First-principles data

r²SCAN gives the (001) surface of AuAgSn2 (space group P21/m) (21.1 Å film) (remark: doubtful) a mean density of states in a window of roughly ±0.2 eV centred on EF of 0.362 states/eV per atom.
HSE03 predicts that the dinickel silicide (10-10) surface (space group P-62m, hexagonal) (11.1 Å thick) has a mean density of states in a window of roughly ±0.2 eV centred on EF of 0.360 states/eV per atom.
HSE12 predicts that the SrMnGe (100) surface (space group P4/nmm, tetragonal) (7.9 Å thick) has a mean density of states in a window of roughly ±0.2 eV centred on EF of 0.286 states/eV per atom, a spin polarization ratio near the Fermi energy of 15.42 % and a largest local magnetic moment (spin contribution) of 3.773 μ_B.
HSE predicts that HfNbInC (space group P-3m1) has a mean density of states in a window of roughly ±0.2 eV centred on EF of 0.197 states/eV per atom.
GGA-PBEsol predicts that the Rb2RuCl4Br2 (100) surface (space group I4/mmm, tetragonal) (10.7 Å thick) has a mean density of states in a window of roughly ±0.2 eV centred on EF of 0.694 states/eV per atom, a spin polarization ratio near the Fermi energy of -99.95 % and a largest local magnetic moment (spin contribution) of 1.334 μ_B.
DFT-LDA gives the YCu4 (001) surface (space group I4/mmm, tetragonal) (4.4 Å thick) a mean density of states in a window of roughly ±0.2 eV centred on EF of 0.520 states/eV per atom.
r2SCAN+D3(BJ) gives a freestanding sheet of IrNiSe4 (space group C2/m, monoclinic) (2 layers thick) a mean density of states in a window of roughly ±0.2 eV centred on EF of 0.558 states/eV per atom.
r²SCAN gives a (0001) film of Sc3Zr (about 8 Å thick, with Lu for the outermost Sc) a mean density of states in a window of roughly ±0.2 eV centred on EF of 1.410 states/eV per atom.
HSE gives the Pt2NiSi4 (11-20) surface (space group R-3m, rhombohedral) (7.5 Å thick) a mean density of states in a window of roughly ±0.2 eV centred on EF of 0.299 states/eV per atom.
GGA-PBEsol gives the TiMo3 (010) surface (space group Immm, orthorhombic) (6.6 Å thick) a mean density of states in a window of roughly ±0.2 eV centred on EF of 1.271 states/eV per atom.
r2SCAN+rVV10 predicts that the Sr2PdGa10 (101) surface (space group I4/mmm, tetragonal) (12.9 Å thick) (remark: doubtful) has a mean density of states in a window of roughly ±0.2 eV centred on EF of 0.305 states/eV per atom.
mBEEF predicts that the Mg2Ga2Al3 (100) surface (space group C2/m, monoclinic) (14.2 Å thick) has a mean density of states in a window of roughly ±0.2 eV centred on EF of 0.353 states/eV per atom.
r²SCAN gives the (010) surface of NiCu5 (space group Amm2) (5.0 Å film) a mean density of states in a window of roughly ±0.2 eV centred on EF of 0.453 states/eV per atom.
EV93 predicts that the (10-10) surface of BaRh2Sb (space group R-3m) (6.5 Å film) (remark: doubtful) has a mean density of states in a window of roughly ±0.2 eV centred on EF of 0.967 states/eV per atom.
optB88-vdW predicts that the Hf4InGaN2 (11-20) surface (space group P-6m2, hexagonal) (4.8 Å thick) has a mean density of states in a window of roughly ±0.2 eV centred on EF of 0.594 states/eV per atom.
r2SCAN+rVV10 gives CaPtGe (space group Imm2, orthorhombic) a mean density of states in a window of roughly ±0.2 eV centred on EF of 0.340 states/eV per atom.
GGA-PBEsol predicts that the Pd7BiTe2 (100) surface (space group I4/mmm, tetragonal) (6.5 Å thick) (remark: doubtful) has a mean density of states in a window of roughly ±0.2 eV centred on EF of 0.604 states/eV per atom.
DFT-LDA predicts that a film, in (100) orientation, of Rh2AgSn2 (~11 Å thick, indexed on the ordered crystal's axes, outermost Rh replaced by Co) has a mean density of states in a window of roughly ±0.2 eV centred on EF of 0.690 states/eV per atom, a spin polarization ratio near the Fermi energy of -23.77 % and a largest local magnetic moment (spin contribution) of 1.097 μ_B.
r²SCAN gives the VCr2Mn (110) surface (space group F-43m, cubic) (8.0 Å thick) (remark: doubtful: the run may have ended in a false, metastable or unconverged electronic or spin state) a mean density of states in a window of roughly ±0.2 eV centred on EF of 0.682 states/eV per atom, a spin polarization ratio near the Fermi energy of 9.12 % and a largest local magnetic moment (spin contribution) of 3.679 μ_B.
GGA-PBEsol gives the BaSc2As2 (100) surface (space group I4/mmm, tetragonal) (4.4 Å thick) a mean density of states in a window of roughly ±0.2 eV centred on EF of 1.357 states/eV per atom.
MVS gives the Ca2PtAu (010) surface (space group Amm2, orthorhombic) (5.8 Å thick) a mean density of states in a window of roughly ±0.2 eV centred on EF of 0.367 states/eV per atom.
r²SCAN gives a freestanding sheet of Nb2Mo3Se10 (space group Cm, monoclinic) (2 layers thick) a mean density of states in a window of roughly ±0.2 eV centred on EF of 0.216 states/eV per atom.
HISS predicts that the Ti2MoSb (110) surface (space group P4/mmm, tetragonal) (9.6 Å thick) has a mean density of states in a window of roughly ±0.2 eV centred on EF of 0.420 states/eV per atom.
r²SCAN predicts that HfTi4C2N3 (space group I4mm, tetragonal) has a mean density of states in a window of roughly ±0.2 eV centred on EF of 0.335 states/eV per atom.
HSE12 gives the Zr2PdAl2 (100) surface (space group P4/mbm, tetragonal) (9.7 Å thick) a mean density of states in a window of roughly ±0.2 eV centred on EF of 0.244 states/eV per atom.
r²SCAN gives the Mn2TiS4 (010) surface (space group C2/m, monoclinic) (8.2 Å thick) a mean density of states in a window of roughly ±0.2 eV centred on EF of 0.186 states/eV per atom, a spin polarization ratio near the Fermi energy of 99.85 % and a largest local magnetic moment (spin contribution) of 4.312 μ_B.
HSE gives a film, in (101) orientation, of Mg2Pt4Pd2B (approximately 9 Å thick, {111} in cubic notation, with cadmium replacing the outermost magnesium) (remark: doubtful) a mean density of states in a window of roughly ±0.2 eV centred on EF of 0.311 states/eV per atom.
r²SCAN predicts that the Nb4Au (100) surface (space group C2/m, monoclinic) (13.4 Å thick) has a mean density of states in a window of roughly ±0.2 eV centred on EF of 1.107 states/eV per atom.
GGA-PBEsol predicts that the Pd6Au2Ag (001) surface (space group C2/m, monoclinic) (7.9 Å thick) has a mean density of states in a window of roughly ±0.2 eV centred on EF of 1.264 states/eV per atom.
PBEsol+SOC predicts that the Li3NdBi2 (10-10) surface (space group P-3m1, trigonal) (8.1 Å thick) (remark: doubtful) has a mean density of states in a window of roughly ±0.2 eV centred on EF of 0.914 states/eV per atom.
r²SCAN predicts that the Ni4Cu3Al (100) surface (space group I4/mmm, tetragonal) (3.6 Å thick) has a mean density of states in a window of roughly ±0.2 eV centred on EF of 0.942 states/eV per atom.
GGA-PBEsol gives the Hf4Ru5Sn (110) surface (space group P4/mmm, tetragonal) (9.1 Å thick) (remark: doubtful) a mean density of states in a window of roughly ±0.2 eV centred on EF of 0.618 states/eV per atom.